Simulation summary

the gas-phase dissociation SnMe(NH2)2⁻ → SnMe(NH2)⁻ + NH2 by ωB97M-V//ωB97X-D3(BJ) (remark: not checked against measurements) -> energy change on dissociation at 0 K 3.10 eV
an isolated pair of neutral Tl and Pb atoms, lowest electronic state found, relative to the separate atoms by scalar-relativistic CCSD(T) (remark: not checked against measurements; lacks spin-orbit coupling, which matters here) -> pair potential V(r) at r = 1.2 Å 181.0 eV, pair potential V(r) at r = 1.3 Å 118.2 eV, pair potential V(r) at r = 1.4 Å 76.78 eV, pair potential V(r) at r = 1.5 Å 49.97 eV, pair potential V(r) at r = 1.6 Å 32.47 eV, pair potential V(r) at r = 1.8 Å 13.40 eV
CHCN adsorbate on Mo(110) by rev-vdW-DF2 (remark: this method missed its lab check) -> formation energy relative to CH4(g), NH3(g) and H2(g) 1.55 eV
bare Ru(0001), reaction [C2H3O2]* + Hf(NO3)4 → NO3* + [C2H3O2]Hf(NO3)3* at a full inhibitor layer of acetic acid (bound by AcOH → C2H3O2* + ½ H2; 7.6 per nm²), 1.57 nm² cell, gas at 10 Pa by transition-state theory on rev-vdW-DF2//r²SCAN+rVV10 (remark: not checked against measurements; a product has no bond to the surface, and might desorb; an inhibitor lifts off the surface, over an unknown barrier; an unconfirmed saddle; the adsorbed precursor is ionized, so this holds only at about one per cell; the product can fall back, so it assumes a further step that takes 1 s; with estimated vibrations) -> log10 of the site-normalized net reaction rate in s⁻¹ at 150 °C, with competing channels neglected -1.6, log10 of the site-normalized net reaction rate in s⁻¹ at 250 °C, with competing channels neglected -4.0, log10 of the site-normalized net reaction rate in s⁻¹ at 350 °C, with competing channels neglected -5.7